First-principles data

the gas-phase reaction Si(CH3)3(NHSi(CH3)3) + cyclo[OSiH2OSiH2OSiH2OSiH2] → Si(CH3)3(NHSiH2OSiH2OSiH2OSiH2OSi(CH3)3) (second reactant: a molecular model of a siloxane ring of four Si; surface modeled: silica) was studied in ωB97X-D3(BJ), where its Si–N interatomic distance for the bond that reacts in the first reactant equals 1.73 Å, its Mayer bond order (MBO) of the reactive Si–N bond in the first reactant equals 1.08, its Hirshfeld charge of the reaction-site Si atom in the first reactant equals 0.42 e, its second reactant's reacting Si–O bond length equals 1.63 Å, its Si–O Mayer bond order in the second reactant (reacting bond) equals 1.12 and its Hirshfeld charge of the reacting Si atom in the second reactant equals 0.5 e. Within PBEsol ΔSCF on r2SCAN geometries, an arsenic–phosphorus defect pair (As_N–P_N) in gallium(III) nitride (GaN) (charge +2, atom: P with 4 Ga at 2.26 to 2.48 Å and 1 As at 2.46 Å, part of the defect) (remark: such values missed their lab check, which had only other elements; less sure, as charge may have moved towards the hole) is found to have a P 2p core-level binding energy shift relative to substitutional P on the Ga site in charge state +2 of -3.83 eV. t-Hf0.5Zr0.5O2:La (P42/nmc) with 6.25% La on the cation sublattice and 1.56% charge-compensating V_O on the O sublattice (polar-phase (111) in-plane lattice, ε∥ = +3%, this phase in its lowest-energy epitaxial orientation, single quasirandom Hf15Zr15La2O63 supercell) was studied in r2SCAN+rVV10 (remark: the tetragonal cell is distorted, and is tetragonal only on average), where its average Born effective charge of La equals 4.26 e, its average Born effective charge of Hf equals 5.18 e, its average Born effective charge of Zr equals 5.33 e and its average Born effective charge of O equals -2.64 e. HfCl4 adsorbed on a full inhibitor layer of benzenethiol (bound by PhSH + NH2* → C6H5S* + NH3; 3.4 per nm²), less one molecule per cell, on NH2/NH-terminated amorphous Si3N4 (4.3 NH2/nm², 4.3 NH/nm²) (slab cell with a surface area of 1.16 nm²) was studied in r2SCAN+rVV10 (remark: one patch of a glass that a learned potential made; the slab has a lower form), where its closest approach of the molecule's Cl to any surface H atom equals 2.26 Å, its closest approach of the molecule's Hf to any surface N atom equals 2.45 Å, its precursor Hf height above the top non-hydrogen atom of the undisturbed layer equals -1.2 Å and its Bader net charge of the adsorbate equals -0.14 e. solid Pt(C8H8F6NO2)2 (C8H8F6NO2 has SMILES COCCN=C(C=C([O-])C(F)(F)F)C(F)(F)F) (molecular crystal (hypothetical), prototype: Pd analogue, space group: P-1, f.u. per primitive cell: 2, disorder: approximated by an ordered model) was studied in rev-vdW-DF2, where its density equals 2.282 g/cm³. the Ti(NO3)4 crystal (crystalline molecular solid, P21/c symmetry, primitive-cell Z = 4) was studied in rev-vdW-DF2, where its Ti-O bond length (avg.) equals 2.090 Å, its shortest intermolecular oxygen–nitrogen contact distance equals 2.88 Å, its shortest intermolecular O···O distance equals 2.91 Å, its shortest intermolecular N···N distance equals 3.74 Å and its shortest intermolecular titanium–oxygen contact distance equals 4.03 Å. Within r2SCAN+rVV10, an N atom (in NH2; bonded to 2 H, and to 2 Ir of the surface) of the adsorbed product of the step NH3 → NH2* + H* (NH3 dissociates at a bond to H) on pristine Ir(111) (adsorption density 0.98 nm⁻²) (remark: the product may have lower forms) is found to have a bond distance R(N–H) of 1.01 Å, a nitrogen–iridium bond distance to the surface of 2.09 Å and a height relative to the topmost heavy atom of the surface before adsorption of 1.7 Å. The reaction O-H* + AlMe2(OiPr) → O-AlMe2* + iPrOH (AlMe2(OiPr) = isopropoxodimethylaluminium) at a full inhibitor layer of bis(dimethylamino)dimethylsilane (bound by SiMe2(NMe2)2 + H* → SiC4H12N* + C2H7N; 2.1 per nm²), less one molecule per cell, on amorphous SiO2 with 4.1 OH per nm² (1.45 nm² cell) was studied in r2SCAN+rVV10 (remark: not checked against measurements; one patch of a glass that a learned potential made; the reference layer relaxed to a lower form; the slab has a lower form), where its apparent barrier (transition state vs. separated reactants) equals -0.80 eV, its surface reaction barrier starting from the adsorbed state equals 0.82 eV, its reaction energy to the adsorbed products, relative to the separated reactants equals -1.69 eV and its reaction energy from the separated reactants to the separated products equals -0.27 eV. BAs (F-43m) (in tension along [100], other stresses relaxed) was studied in r²SCAN, where its interatomic distance of the most elongated B-As neighbor pair at 27.5% strain in tension equals 2.266 Å, its interatomic distance of the most elongated B-As neighbor pair at 30% strain in tension equals 2.286 Å, its interatomic distance of the most elongated B-As neighbor pair at 32.5% strain in tension equals 2.306 Å, its interatomic distance of the most elongated B-As neighbor pair at 35% strain in tension equals 2.327 Å and its interatomic distance of the most elongated B-As neighbor pair at 37.5% strain in tension equals 2.343 Å. Within r²SCAN, an O atom (bonded to 2 In and 1 Ga; 2.61 Å from the defect) at an O vacancy holding one H (charge +1; as H on metal; the missing O was bonded to 4 In; nearest metals In at 2.1 Å, In at 2.3 Å, In at 2.3 Å, In at 2.5 Å and Ga at 3.5 Å) in non-crystalline In–Ga–Zn oxide with [In]:[Ga]:[Zn] = 3:1:2 (remark: not checked against measurements; a learned potential made the glass; without the cell's charged background, about 0.2 eV higher per unit of positive charge; with the core hole its sign may differ) is found to have an O 1s binding energy shift without final-state effects, relative to the O average in the defect-free film of 0.48 eV and an O 1s binding energy shift in the initial-state approximation, relative to the same atom without the defect of 0.43 eV. A zirconium–hydrogen defect pair (Zr_Hf–H_i) in m-hafnia (M_tot = 1 μ_B at q = 0, M_tot = 0 μ_B at q = -1, metastable state at q = 0) was studied in HSE06 (remark: one charge is never the lowest (negative U); such energies were too low in their lab check), where its photon energy of vertical emission on electron capture at charge 0, if radiative equals 1.07 eV and its optical ionization energy (vertical) for electron detrapping from charge -1 equals 4.73 eV. Within PBEsol, a single Ru adatom on Ru(0001) under 1.5% of biaxial tension (remark: the same calculation in r2SCAN+rVV10 missed its lab check on metal adatoms) is found to have an energy change on adsorbing an isolated atom on the surface (negative if bound) of -6.397 eV. Within RPBE//rev-vdW-DF2, IrH on the Si-terminated IrSi(011) surface (axes b < a < c) (remark: the same calculation in rev-vdW-DF2 missed its lab check) is found to have a formation energy with respect to solid Ir and gas-phase H2 of 0.60 eV. Within PBEsol, B substituting for Si at the coincidence interface of tetragonal WSi2(110) with Si-terminated 3C-SiC(111) (Γ = 1/0.71 atoms/nm², 4:9 interface supercell, twisted by 0.2°, SiC lattice strained -1.7% and -2.5%) (remark: the same calculation in r2SCAN missed its lab check; an idealized interface, with no sites tried inside the SiC; includes a transfer of charge that parted faces wouldn't have) is found to have a Rice-Wang strengthening energy per solute atom (positive = strengthening, negative = embrittling), solute remaining on the SiC surface of 0.30 eV. Within HSE06, nitrogen on the oxygen site (N_O) in normal spinel magnesium aluminum oxide is found to have a closest nitrogen–magnesium distance, charge state +1 of 2.01 Å, a distance of the N atom from the lattice site, charge +1 of 0.25 Å, a closest nitrogen–aluminum distance, charge state 0 of 1.94 Å and a distance of the N atom from the lattice site, charge 0 of 0.01 Å. Within r²SCAN, an O atom (bonded to 1 In, 1 Ga and 1 Zn; 2.62 Å from the defect) at an O vacancy (charge +2; the missing O was bonded to 3 In; nearest metals In at 2.3 Å, In at 2.6 Å, In at 2.7 Å, Ga at 2.8 Å and Ga at 3.1 Å) in amorphous InGaZnO4 (cooled at 3 K/ps) (remark: such values missed their lab check; a learned potential made the glass) is found to have a ¹⁷O C_Q of 4.59 MHz and an EFG tensor asymmetry of 0.09.